Calculations on the (010) PtPdGe2 surface (Pmc2_1, no. 26) (film thickness 6.1 Å) with BLYP yield a mean density of states in a window of roughly ±0.2 eV centred on E_F of 0.476 states/eV per atom.
With PW91, we obtain for the (110) indium disilicate surface (C2/m, no. 12) (film thickness 15.4 Å) an ionization potential (IP) of 7.18 eV.
With PBE, we obtain for the neutral iridium vacancy in pyrite iridium ditelluride (in the tellurium-rich limit, using a cell of 24 atoms) an E_form of -0.76 eV.
With PBE, we obtain for bismuth replacing tantalum (6-fold site) in Ta3CN2 (Cm, no. 8) (1 of 18 replaced) a mean density of states in a window of roughly ±0.4 eV centred on E_F of 0.271 states/eV per atom.
With RPBE, we obtain for Ba3CdInSb4 (Cm, no. 8) an E_form of -0.82 eV/atom.
Calculations on the (110) rock-salt lanthanum monotelluride surface (Fm-3m, no. 225) (film thickness 13.6 Å) with r2SCAN (remark: doubtful) yield a mean density of states in a window of roughly ±0.2 eV centred on E_F of 0.651 states/eV per atom.
Calculations on the neutral cadmium vacancy in cadmium chloride (R-3m, no. 166) (in the cadmium-rich limit, using a cell of 48 atoms) with r²SCAN+D3(BJ)-ATM (remark: doubtful: it includes the strain energy of another functional's geometry) yield an E_form of 6.45 eV.
With PBE+D3(BJ), we obtain for a neutral Se-on-S antisite in Pt2SSe3 (P3m1) (24-atom cell) an avg. 1NN radial relaxation around the defect (+ outward, − inward) of 0.037 Å and a largest displacement magnitude among host-lattice atoms of 0.085 Å.